Compound  Case  Functional  Remark  Ionization energy [eV]
ordered In0.5Ga0.5S  sheet  PBE+D3  doubtful  6.2